Calculated properties

| Formula | Case | Method | Result |
|---|---|---|---|
| gaseous GeMeCl2⁻ | singlet, anion of: dichloro(methyl)germanium | ωB97X-D3(BJ) | r(Ge-C) 2.011 Å; Ge–Cl interatomic distance (central atom to ligand) 2.324 Å; narrowest C–Ge–Cl angle 93 deg; maximum bond angle θ(C-Ge-Cl) 94 deg; angle subtended at Ge by two Cl atoms 98 deg |
| gaseous GeEt4 | - | PBE0-D3(BJ) | d(Ge-C), centre to ligand 1.962 Å; IAO charge on the central Ge 0.96 e; Bader charge of the central Ge atom 1.56 e |
| gaseous GeEt3Cl | name: chlorotriethylgermane | ωB97X-D3(BJ) | Ge–C interatomic distance (central atom to ligand) 1.947 Å; r(Ge-Cl) 2.184 Å; angle subtended at Ge by two C atoms 113 deg; narrowest C–Ge–Cl angle 105 deg; maximum bond angle θ(C-Ge-Cl) 106 deg |